r2SCAN+rVV10 gives HfTeSe (C2/m) (at 300 K) a median speed of the phonons responsible for heat conduction along the easiest heat-flow direction of 1.6 km s⁻¹ and a median lifetime of phonons carrying heat along the best-conducting direction of 20 ps.